Computed values

Rb<sub>2</sub>MgH<sub>4</sub> (space group I4/mmm); BEEF-vdW (remark: doubtful); orientationally averaged effective hole mass (harmonic average) 1.224 m0
Zn<sub>2</sub>HgSe<sub>3</sub> (space group P1), in the Zn<sub>2</sub>HgS<sub>3</sub> lattice; EV93; orientationally averaged effective hole mass (harmonic average) 0.599 m0
ordered Zr<sub>0.5</sub>Ti<sub>0.5</sub>GeO<sub>4</sub> (space group I-4), (001)-plane biaxial strain: +1.2%; TM; orientationally averaged effective hole mass (harmonic average) 1.013 m0
MgZnGa2Al2O8 (space group Imm2), -1.5% biaxial strain in the (001) plane; PBEsol+U (remark: doubtful); orientationally averaged effective hole mass (harmonic average) 1.918 m0